Computed values

α-cristobalite SiO2(101) surface with 4.9 single silanol groups per nm², band of the bend of CH bonded to two C and Ru (mixed with the skeletal bend at CH bonded to two C and Ru; the 5th highest in wavenumber of 8 such; one mode per cell) at the reacting site after the step Ru(chd)(CO)3 → Ru(chd)(CO)2* + CO (chd = 1,3-cyclohexadiene), simulation cell of 1.6 nm²; rev-vdW-DF2 (remark: not checked against measurements; the product may have lower forms); absolute IR intensity A per cell (E-field perpendicular to the surface) 0.0 km/mol
4H-SiC (P63mc), Be on Si's site, 4H polytype, charge -2, C3v symmetry, atom: the defect's Be, with 4 C as neighbours; r2SCAN; on-site force constant along the stiffest axis (all other atoms fixed) 10.4 eV/Å²; on-site force constant along the intermediate principal axis (all other atoms fixed) 10.3 eV/Å²; smallest eigenvalue of the on-site force-constant matrix with all other atoms held fixed 10.0 eV/Å²
Si3H8* dissociation to SiH3SiH2SiH2* + H* on the Ru/Si termination of CsCl-type RuSi(110), Cl-precovered at 7.2 nm⁻², A = 0.97 nm²; rev-vdW-DF2 (remark: not checked against measurements; the surface itself rearranges; the layer rearranges into a higher form than its reference, and a lower one may exist; it may split as it lands); ΔEr (each adsorbed species calculated separately) 0.93 eV
Mo/o-HfO2/Mo stack in short circuit ((001)-oriented Pca2_1 film, (110)-oriented metal), 8 cation planes thick, bcc Mo strained to fit the film, abrupt single-domain model, polarization counted from cubic fluorite, with 1/2 O added and 1/2 H added for each outermost cation at its top interface, polarized away from the top interface; r2SCAN+rVV10 (remark: not checked against measurements); top-interface CBO shift from the stoichiometric-interface value 0.02 eV
non-crystalline In2O3, nearest metal to an H on metal at an O vacancy holding one H (charge +1); LAK on r2SCAN geometries (remark: such values missed their lab check, which had only other elements; a learned potential made the glass; some sites include a lasting rearrangement of the glass); mean absolute ¹¹⁵In NQCC (C_Q) for 21 sites occupied by In 193 MHz; lowest absolute value of C_Q(¹¹⁵In) across 21 sites occupied by indium 58 MHz; largest absolute ¹¹⁵In quadrupole coupling constant C_Q among 21 sites where the atom is In 327 MHz; standard deviation (1σ) of the magnitude of the ¹¹⁵In quadrupolar coupling constant C_Q over 21 In sites 77 MHz; average absolute quadrupolar coupling constant C_Q of In-115, 8 sites bonded to 4 O and 1 H 202 MHz; average absolute quadrupolar coupling constant C_Q of In-115, 13 sites bonded to 5 O and 1 H 188 MHz
perovskite cell of 8 BaTiO3 units with 1 of its barium atoms replaced by lead, R3m, stress-free, axes apc ≤ bpc ≤ cpc; PBEsol on r2SCAN+rVV10 geometries (remark: this method missed its lab check); high-frequency dielectric constant along a 6.12; ε∞ along b 6.12; optical permittivity ε∞ along c 6.12
a-In–Ga–Zn–O with cation ratio In:Ga:Zn = 1:3:6, O atom (bonded to 1 Ga and 2 Zn at 1.80 to 1.99 Å), quenched structure 7, no defects; HSE06 on r2SCAN geometries (remark: such values missed their lab check; a learned potential made the glass); ¹⁷O quadrupole coupling constant (C_Q) 3.77 MHz
a single Ti adatom on bare Ge(100), with buckled dimers (p(2×2)), including any reaction with the surface; r2SCAN+rVV10 (remark: this method missed its lab check; an atom lies within the surface; it reacts with the surface, and a lower structure may well be missing); energy required to remove the adatom from the surface to vacuum as a free atom 5.12 eV
a-In–Ga–Zn–O with cation ratio In:Ga:Zn = 1:1:2, O atom (bonded to 1 Ga and 2 Zn; 2.93 Å from the defect) at an O vacancy (charge 0; the missing O was bonded to 2 Ga and 1 Zn; nearest metals Zn at 1.5 Å, Ga at 1.8 Å, Ga at 2.1 Å, Zn at 3.1 Å and Zn at 3.3 Å); r2SCAN (remark: such values missed their lab check; a learned potential made the glass; includes a lasting rearrangement of the glass); ¹⁷O quadrupole coupling constant (C_Q) 4.01 MHz; electric-field-gradient (EFG) asymmetry η 0.67
clean (111) surface of silver, C atom (in C2H5; bonded to 2 H and C, and to Ag of the surface) of the adsorbed product of the step ZnEt2 → ZnEt* + Et*, adsorbate coverage of 0.87 per nm²; RPBE ΔSCF on r2SCAN+rVV10 geometries (remark: not checked against measurements; the product may have lower forms); C 1s core-level shift vs. C bonded to 3 H and C in gaseous DEZ (adsorbate-free surface work function added) -3.28 eV
beta-Si3N4, V_N-C_Si, N site in a shell of 3 Si, mean radius 1.74 Å, charge states -1 and -2 with net moments of 0 μB and 1 μB respectively, the -1 state being metastable; HISS (remark: such barriers missed their lab check, and real ones can be far lower); classical electron capture barrier at charge -1 from the configuration coordinate diagram 0.55 eV; activation barrier for capture of an electron at charge -1, Marcus model 0.49 eV
amorphous Ga-Zn oxide (Ga:Zn = 1:1), Ga atom (with a share of the trapped electrons; neighbours O at 1.85, 1.87 and 1.89 Å; nearest metal Ga at 2.46 Å; 1.64 Å from the defect) at an O vacancy with one H 2.2 Å away (charge -1; as H on metal; the missing O was bonded to 2 Ga and 2 Zn; the metals nearest to the vacant site are Ga at 1.4 Å, Ga at 1.6 Å, Zn at 2.1 Å, Zn at 2.6 Å and Zn at 2.7 Å); r2SCAN ΔSCF (remark: not checked against measurements; a learned potential made the glass; metals trap two of the electrons; without the cell's charged background, about 0.2 eV higher per unit of positive charge); Ga 2p core-level binding energy shift relative to the Ga average in the defect-free film -0.71 eV